DFT results

[r²SCAN] amorphous InGaZnO4 with a low mass density of 5.53 g cm⁻³, O atom (bonded to 1 In and 2 Ga; to 1 In and 3 Ga without the defect; 3.28 Å from the defect) at interstitial H (charge -1; as a hydroxyl; nearest metals In at 2.5 Å, In at 2.7 Å, Ga at 2.9 Å, In at 3.0 Å and Ga at 3.0 Å) (remark: not checked against measurements; a learned potential made the glass; it may ionize in a larger cell; metals trap two of the electrons, and in HSE06 such forms are almost never as stable as charge +1; without the cell's charged background, about 0.2 eV higher per unit of positive charge; with the core hole its sign may differ): initial-state O 1s core-level shift (CLS) from the mean O binding energy in the defect-free film = -0.07 eV, O 1s binding energy shift without final-state effects, relative to the same atom in the absence of the defect = -0.21 eV